DFT results

crystal & case & method & remark & result \\
\hline
amorphous ZrSiO4 & reaction Zr-O + NH3 → Zr-NH2 + H-O of one molecule with one Zr-O bond, at one 1.93 Å bond picked for a low transition state and for a low product, with the attacked Zr bonded to 7 O, and the leaving O to 2 Zr at an angle of 116° to the bond & transition-state theory on r²SCAN+rVV10 & not checked against measurements; a learned potential made the glass; other bonds change too; the search is unsure in glasses with a metal; the attacked bond doesn't fully break; no tunnelling or back reaction & log10 rate coefficient (s⁻¹, molecule already at the bond, 400 °C) 7.4; log10 per-bond rate (s⁻¹, equilibrated with 1 bar of gas, 400 °C) 4.5; log10 rate coefficient (s⁻¹, molecule already at the bond, 900 °C) 9.7; log10 per-bond rate (s⁻¹, equilibrated with 1 bar of gas, 900 °C) 4.7 \\
F/Si(100)-(2×1) (two F per dimer, one on each atom) & one impact of a neutral 50 eV Ar atom, incident at 55° from the normal, on a line that passes 1.84 Å from F 1.5 Å above the top and 1.23 Å from F 1.5 Å above the top, slab at 0 K & RPBE on r²SCAN geometries & not checked against measurements; one trajectory, not a mean & lasting change in total energy on going from the undisturbed target and free incident particle to the relaxed target plus any departed particles at rest 8.87 eV \\
a single Zn adatom at an A step (with a square microfacet) of Co(0001) & - & RPBE & the same calculation in r2SCAN+rVV10 missed its lab check on metal adatoms & E_ad at the lower side of the step edge (isolated-atom reference, negative = stable) -1.340 eV \\
TiO₂(101) (anatase, clean surface) & Al atom (in CH3Al; bonded to C, and to 3 O of the surface) of the adsorbed product of the step AlMe2* → AlMe* + Me* (earlier: AlMe3 monomer dissociates at its bond to Me), at a coverage of 0.86/nm² & HSE06 ΔSCF on r²SCAN+rVV10 geometries & not checked against measurements; the product may have lower forms & XPS chemical shift of Al 2p3/2 with respect to Al bound to 3 C in gaseous trimethylaluminium -0.07 eV \\